With DFT (r2SCAN), we obtain for Hf substituting for Zr neighboring a vacant O site in m-zirconium oxide (charge +2, on the O site with 3 Zr at 2.05 to 2.16 Å, atom: Zr with 6 O at 2.04 to 2.22 Å, 2.3 Å from the defect) a ground-state Bader charge of Zr of 2.60 e and a Δq_Bader(Zr) relative to the pristine bulk of -0.06 e.